Computed values

[r²SCAN+D4] V2WO8 (space group P-3m1): net magnetic moment = 0.00 μB/atom
[DFT (r2SCAN)] Sc2AlN (space group P6_3/mmc): net magnetic moment = 0.00 μB/atom
[DFT (r2SCAN)] K4RuSb3F24 (space group Pmmm) (remark: the magnetic order is undecided): net magnetic moment = 0.09 μB/atom
[hybrid DFT (HSE06)] Bi12Ta3ReO28 (space group P1) (remark: the magnetic order is undecided): net magnetic moment = 0.05 μB/atom
[DFT (r2SCAN)] Li3Mg2Be2Al3S10 (space group I-42d): net magnetic moment = 0.00 μB/atom
[r²SCAN+rVV10] Cs4Ni2Te5S (space group C2): net magnetic moment = 0.00 μB/atom
[hybrid DFT (HSE06)] CaAl2ON2 (space group Cmc2_1): net magnetic moment = 0.00 μB/atom
[r²SCAN+D4] BiAsSe3 (space group C2/m): net magnetic moment = 0.00 μB/atom
[HSEsol] Ba16Al8SnSb7S39Cl (space group Cm): net magnetic moment = 0.00 μB/atom
[DFT (r2SCAN)] CsCa2La2BiFe2TiO12 (space group P-1) (remark: the magnetic order is undecided): net magnetic moment = 0.24 μB/atom
[DFT (r2SCAN)] Nb2SiBAs2 (space group P-4m2): net magnetic moment = 0.00 μB/atom
[DFT (r2SCAN)] LaNi2Sb2 (space group P4/nmm): net magnetic moment = 0.00 μB/atom
[r²SCAN+rVV10] Ca2CuCl5 (space group P-1): net magnetic moment = 0.00 μB/atom
[r²SCAN+rVV10] Ge2SeS (space group Pmn2_1): net magnetic moment = 0.00 μB/atom
[DFT-PBEsol] Sc2AsP (space group R-3m): net magnetic moment = 0.00 μB/atom
[DFT (r2SCAN)] Ti33Ge2Si13 (space group I422): net magnetic moment = 0.00 μB/atom
[r²SCAN+rVV10] Th3C4As (space group I222): net magnetic moment = 0.00 μB/atom
[r²SCAN+U] MoO3 (space group I23): net magnetic moment = 0.00 μB/atom
[DFT (r2SCAN)] LiSiB (space group P-6m2): net magnetic moment = 0.00 μB/atom
[r²SCAN+U] monoclinic Sr2MnMoO6: net magnetic moment = 0.00 μB/atom
[DFT (r2SCAN)] GaAsO3 (space group P6322): net magnetic moment = 0.00 μB/atom
[DFT (r2SCAN)] MgTi7Al8 (space group I4/mmm) (remark: the magnetic order is undecided): net magnetic moment = 0.18 μB/atom
[DFT (r2SCAN)] V2AlB8 (space group C2/m): net magnetic moment = 0.00 μB/atom
[DFT (r2SCAN)] FeNiPt (space group Pnma): net magnetic moment = 1.38 μB/atom